At the r²SCAN+rVV10 level, the tetragonal Ti5Si4(001)/cubic calcium oxide (100) interface (remark: this method failed a lab check: work of separation) shows a work of separation per unit area of 1.39 J/m^2.

According to r²SCAN+rVV10, ML bismuth oxyiodide in contact with ruthenium dioxide (110) has an unrelaxed work of adhesion of 0.415 J/m^2, an interlayer spacing at the contact of 2.353 Å, a WF of the contact of 5.489 eV and an E_vac(with sheet) − E_vac(without sheet) of -0.442 eV.

According to r²SCAN+rVV10 with HSE06 band edges, a tetragonal zirconium trialuminide (001)/rhombohedral MgAl2Se4(0001) stack (remark: this method failed a lab check: a barrier's change between two metals on one substrate) has an electron barrier height of 0.32 eV and a hole barrier height of 1.64 eV.

At the a dielectric-dependent hybrid+SOC level, the LaAl0.5Sc0.5O3/La0.5Y0.5Al0.5Sc0.5O3 interface grown on La0.5Y0.5Al0.5Sc0.5O3(001) shows a barrier height for holes going from LaAl0.5Sc0.5O3 to La0.5Y0.5Al0.5Sc0.5O3 of 0.026 eV, a calculated Eg(LaAl0.5Sc0.5O3) of 6.567 eV and a calculated Eg(La0.5Y0.5Al0.5Sc0.5O3) of 6.740 eV.